With PBEsol on HSE06 geometries, we obtain for a fluorine dopant on an oxygen site adjacent to a hydrogen interstitial (F_O–H_i) in magnesia (charge +1, spin 1/2, about C3v symmetry) (remark: this charge is never the stable one) a net spin on all the F atoms of 0.05 electrons, a net spin on all the H atoms of 0.46 electrons, a net spin on all the Mg atoms of 0.05 electrons and a net spin on all the O atoms of 0.43 electrons.
With PBEsol, we obtain for Hf0.5Zr0.5O2 in the polar orthorhombic Pca2_1 structure with N substituted on 3.12% and F on 3.12% of the anion sites (stress-free, one quasi-random Hf16Zr16O60N2F2 cell, single domain, axis 1 the long one and 3 along the polarization as counted from fluorite) (remark: not checked against measurements) an elastic constant C11 of 380 GPa, an elastic constant C22 of 387 GPa, an elastic constant C33 of 388 GPa, an elastic constant C23 of 133 GPa, an elastic constant C13 of 117 GPa and an elastic constant C12 of 149 GPa.
Calculations on interstitial H next to interstitial H in zinc-blende ZnSe (F-43m) (charge 0, D2d symmetry, local vibrational mode: the 2nd highest of 3, mainly a rattling of the whole H2 molecule, 2-fold degenerate) with r2SCAN yield a harmonic wavenumber of 667 cm-1, a harmonic wavenumber (64-site cell, one k-point) of 672 cm-1 and a harmonic wavenumber (D in place of H at both of the defect's H) of 475 cm-1.
With RPBE, we obtain for a 3-atom Co cluster on Mo(110), with half a layer of O in threefold hollows (2×1) (lowest form found, including any reaction with the surface) (remark: the same calculation in r2SCAN+rVV10 missed its lab check; it reacts with the surface, and a lower structure may well be missing) a binding energy per atom against isolated adatoms (positive if bound) of 0.36 eV, an energy per atom relative to the bulk metal of 1.15 eV and a binding energy per atom against free atoms (positive if bound) of 3.20 eV.
Calculations on an O atom (bonded to 2 Ga and 1 Zn; 1.93 Å from the defect) at an O vacancy (charge +2; the missing O was bonded to 1 Ga and 3 Zn; nearest metals Ga at 2.2 Å, Zn at 2.7 Å, Zn at 2.8 Å, Zn at 2.8 Å and Zn at 3.1 Å) in non-crystalline Ga-Zn oxide of metal composition Ga:Zn = 1:1 with r2SCAN (remark: not checked against measurements; a learned potential made the glass; includes a lasting rearrangement of the glass; without the cell's charged background, about 0.2 eV higher per unit of positive charge; with the core hole its sign may differ) yield an initial-state O 1s binding-energy shift (relative to its element's mean in the defect-free film) of 0.56 eV and an initial-state O 1s binding-energy shift (relative to the same atom without the defect) of 0.66 eV.
With CCSD(T)//ωB97X-D3(BJ), we obtain for the gas-phase dissociation ZnMe2(SMe2) → ZnMe2 + Me2S (remark: not checked against measurements) a bond dissociation energy at 0 K of 0.26 eV.
With LAK with a full core hole on r²SCAN geometries, we obtain for an O atom (neighbours Ga at 2.09 Å (which has 5 O), In at 2.18 Å (5 O), In at 2.18 Å (6 O), Zn at 2.29 Å (4 O), In at 2.29 Å (6 O)) in amorphous mixed oxide of indium, gallium and zinc in the atomic proportions 3:1:1 (defect-free, quenched sample 7, 1 eV broadening, energy scale calibrated to ZnO's measured peak) (remark: such values missed their lab check; a learned potential made the glass) an onset of the O K-edge absorption (where the cross-section reaches 0.25 Mb) of 532.09 eV, a centroid of the O K-edge absorption (over 528 to 548 eV) of 538.55 eV, a peak energy of the O K-edge absorption (1st of 4 peaks) of 534.5 eV, a peak energy of the O K-edge absorption (2nd of 4 peaks) of 537.8 eV, a peak energy of the O K-edge absorption (3rd of 4 peaks) of 540.2 eV and a peak energy of the O K-edge absorption (4th of 4 peaks) of 544.2 eV.
With rev-vdW-DF2, we obtain for the band of the O-H stretch of weakly hydrogen-bonded OH bonded to Zr (one mode per cell) at the reacting site after the step O-HfCl3* + H2O → O-HfCl2(OH)* + HCl (earlier: HfCl4 binds at O-H and loses Cl as HCl) on hydroxyl-covered monoclinic ZrO2(-111) with 4.5 bridged OH groups per nm² (1.3 nm² cell) (remark: not checked against measurements; the product may have lower forms) an infrared intensity (per cell, field normal to the surface) of 16 km/mol.
With HISS, we obtain for near-interfacial aluminum vacancy in the Al2O3/Al0.25Ga0.75N(0001) system (3.4 Å into the Al0.25Ga0.75N from interface 1, the Ga face, (0001), of Al0.25Ga0.75N against Al2O3, at a site bonded to 4 N) (remark: one site in one model; the defect moves or rebonds away from this site; a broken-symmetry spin state; the same calculation in HSE06 missed its lab check) an effective correlation energy U (charge +2) of -0.72 eV and an effective correlation energy U (charge +1) of 0.98 eV.
Calculations on a boron dopant on a silicon site adjacent to a magnesium dopant on a silicon site (B_Si–Mg_Si) in beta-silicon nitride (charge 0, spin 1/2, about C1 symmetry, nucleus: Si with 4 N at 1.70 to 1.85 Å, 1.85 Å from the atom with the most spin) with r²SCAN on HSE06 geometries yield a net spin on the atom (in its Voronoi cell) of -0.005 electrons.
Calculations on interstitial hydrogen near the interfaces of SiO2 with the two polar faces of 4H-SiC (model 3) (5.0 Å into the amorphous SiO2 from interface 1, the Si face, (0001), of 4H-SiC against SiO2, bonded to 1 O at charge +1, bonded to 1 Si at charge -1) with r2SCAN (remark: one site in one model; the same calculation in HSE06 missed its lab check) yield a transition level above valence band of 4H-SiC (+1/-1) of 1.57 eV.
With RPBE//r²SCAN+rVV10, we obtain for the reaction W(CO)* → W(CO)(g) at the added W atom (originally bonded to 4 W) on W(110) surface with an adatom (1.77 nm² cell) (remark: not checked against measurements; a state may be metastable) a desorption energy of the etch product of 6.92 eV.
Calculations on a gain peak (mostly the O-H stretch of weakly hydrogen-bonded OH bonded to Al) in the infrared difference spectrum (after less before, reacting groups only, field normal to the surface, 20 cm-1 line width) of the step O-H* + Hf(NMe2)4 → O-Hf(NMe2)3* + HNMe2 on AlN(10-10) passivated with one OH group on every outermost Al and one H atom on every outermost N (0.9 nm² cell) with r²SCAN+rVV10 (remark: noisy force constants; the product may have lower forms) yield a harmonic wavenumber of 3802 cm-1.
Calculations on the cleavage of the Ta–O bond by aqueous Cl⁻ in the TaO(OH)2-OTaO(OH)2 cluster model of Ta2O5 (3 further explicit waters, etchant at 1 mol/L, a path on which the metal first binds the new group) with ωB97M-V/C-PCM//B3LYP-D4 (remark: this method missed its lab check; includes the metal's uptake of water; the metal may hold too few waters; forms with a further bridge, which can be much lower, were left out) yield a Gibbs energy of the product complex relative to the separated reactants (25 °C) of -81.6 kJ/mol.
Calculations on a calcium dopant on an yttrium site adjacent to a hydrogen interstitial (Ca_Y–H_i) in C-type yttria (charge -1, spin 1/2, on the Y site with 6 O at a mean 2.28 Å, about C1 symmetry, nucleus: O with 4 Y at 2.26 to 2.31 Å and 1 H at 2.51 Å, 2.51 Å from the atom with the most spin) with r²SCAN on HSE06 geometries (remark: this charge is never the stable one; in a test radical the isotropic part was over 25% off the all-electron value) yield an isotropic ¹⁷O hyperfine coupling a of -17.4 MHz and an axial ¹⁷O hyperfine coupling b (A∥ = a + 2b) of -9.27 MHz.
Calculations on a vanadium interstitial in zinc-blende SiGe (an ordered alloy, charge +1, spin 2, about Td symmetry, nucleus: Si with 4 Ge at 2.40 Å, 9.91 Å from the atom with the most spin, mean of 12 alike) with r²SCAN on HSE06 geometries (remark: the ground state is unsure; a mean over unlike nuclei or directions) yield a net spin on the atom (in its Voronoi cell) of 0.002 electrons.